Simulation summary

Au4Ni (100) (No. 87), 9.5 Å film / r2SCAN / work function: 5.1 eV
Au6Ag5In (Immm), (001) surface, 6.1 Å film / AM05 / work function: 4.4 eV
Y3Cu2Zn4, (001) film, about 8 Å thick (on the ordered crystal's own axes), with Lu for the outermost Y / HSE06 / work function: 3.6 eV
BaGa3 (10-11) (No. 194), 7.3 Å film / PBEsol / work function: 3.5 eV
FeInZr2 (110) (No. 123), 4.4 Å film / HSE06 (remark: doubtful) / work function: 4.0 eV
Ba2PdGa2 (C2/m), (010) surface, 8.6 Å film / LDA / work function: 2.2 eV
IrRhAl2 (Fm-3m), (110) surface, 4.2 Å film / r2SCAN (remark: doubtful) / work function: 5.0 eV
CaIn2Ni2 (010) (No. 12), 9.9 Å film / r2SCAN+rVV10 / work function: 3.9 eV
CoY3 (001) (No. 62), 9.3 Å film / r2SCAN+rVV10 / work function: 3.4 eV
Ni2Se3Sn (0001) (No. 164), 5.1 Å film / r2SCAN-L / work function: 4.1 eV
Cu2IrMg4 (0001) (No. 166), 14.1 Å film / r2SCAN+SOC / work function: 3.4 eV
NbRhNi (Amm2), (010) surface, 7.2 Å film / mBEEF / work function: 4.2 eV
CuGa5Ti4 (110) (No. 83), 13.1 Å film / r2SCAN+D3(BJ)-ATM / work function: 3.6 eV
Ta5Ga3, (100) film, about 10 Å thick / r2SCAN / work function: 4.5 eV
Pb2Pt (100) (No. 140), 7.0 Å film / SOGGA / work function: 3.5 eV
LaCuIn2 (Cmcm), (100) surface, 9.0 Å film / PBEsol / work function: 3.7 eV
Fe (0001) (No. 166), 7.7 Å film / AM05 / work function: 5.1 eV; vs experiment: Fe (Im-3m): work function = 4.67 eV
InPt3Rh, (001) thin film, about 8 Å thick ({110} on the underlying tetragonal axes), with Cd for the outermost In / HSE06 (remark: doubtful: this k-mesh is coarse for a metal) / work function: 5.0 eV
Pd2Ni6N, (111) film, about 8 Å thick (on the ordered crystal's own axes), with Cu for the outermost Ni / PBEsol / work function: 5.1 eV
In3Ir (010) (No. 63), 9.6 Å film / r2SCAN / work function: 4.0 eV
As2Rh2Sr (001) (No. 14), 16.7 Å film / HSE06 / work function: 4.3 eV
C3HfNbW (11-20) (No. 156), 7.9 Å film / PBEsol / work function: 3.9 eV
Cu2LiP2Yb (10-10) (No. 164), 10.2 Å film / PBEsol / work function: 4.9 eV
SnTe3 (001) (No. 129), 12.9 Å film / PBEsol / work function: 4.9 eV
TiZn (101) (No. 123), 9.0 Å film / PBEsol / work function: 4.4 eV
Ag3LiO6Ru2 (010) (No. 12), 13.3 Å film / BEEF-vdW (remark: doubtful: the cells may be in different spin or electronic states, so their differences needn't come from the stated change) / work function: 5.2 eV
Hf2GaN (R3m), (11-20) surface, 7.9 Å film / r2SCAN / work function: 3.4 eV
GaNbPd (110) (No. 107), 6.1 Å film / HISS / work function: 4.4 eV
InTa3 (110) (No. 123), 7.2 Å film / HSE06 / work function: 4.7 eV
Ru3RhPt2 (P3m1), (11-20) surface, 6.8 Å film / r2SCAN+D3(BJ) / work function: 4.8 eV
In2ScY2 (101) (No. 127), 7.6 Å film / TASK / work function: 3.0 eV
LaPdCd (P-62m), (10-10) surface, 19.8 Å film / r2SCAN+D3(BJ)-ATM+SOC / work function: 2.9 eV